DFT results

NiAgAu2In2 [P3m1] by DFT (PBEsol) → calculated bandgap energy 0.00 eV
LaHI$_2$ [R3m, No. 160] by HSE06+D3(BJ) → calculated bandgap energy 3.91 eV
OsCl$_2$F$_6$ [R$\bar{3}$, No. 148] by OFR2 → calculated bandgap energy 0.00 eV
Ir$_7$Co [Fm$\bar{3}$m, No. 225] by HSE03 → calculated bandgap energy 0.00 eV